{"formula": "A15 Zr₃Sn", "sg": "Pm-3n, cubic", "case": "Sb_Sn, on 1 of 8 sublattice sites", "xc": "PBEsol", "substitution energy E_sub [eV]": -0.2}
{"formula": "NiAgIn₃", "sg": "P3m1, trigonal", "case": "(11-20) surface, t_film = 7.0 Å", "xc": "PBEsol", "density of states N(E) averaged over approximately E_F ± 0.2 eV [states/eV per atom]": 0.482}
{"formula": "GeSc2Te4", "sg": "I-4m2", "case": "(100) surface, 8.9 Å film", "xc": "PBE", "EA [eV]": 4.2}
{"formula": "TaW2Si6", "sg": "C2/m", "xc": "r²SCAN+D3(BJ)-ATM", "density of states N(E) averaged over approximately E_F ± 0.4 eV [states/eV per atom]": 0.212}
{"formula": "YScSiO₅", "sg": "C2, monoclinic", "case": "neutral V_O (site 2 of 10), vs. pure elements, 32 atoms/cell", "xc": "PBEsol", "energy of formation [eV]": 6.6}
{"formula": "WSiC₂", "sg": "R3m, rhombohedral", "case": "(11-20) surface, t_film = 7.8 Å", "xc": "PBEsol", "density of states N(E) averaged over approximately E_F ± 0.2 eV [states/eV per atom]": 0.407}
{"formula": "AgSn2", "sg": "Fm-3m", "case": "In substituting for Sn, 1 in 16", "xc": "r²SCAN", "remark": "doubtful", "density of states N(E) averaged over approximately E_F ± 0.4 eV [states/eV per atom]": 0.459}
{"formula": "VN", "sg": "P6₃/mmc, hexagonal", "case": "O_N, with 12.5% oxygen", "xc": "r²SCAN", "density of states N(E) averaged over approximately E_F ± 0.4 eV [states/eV per atom]": 0.280}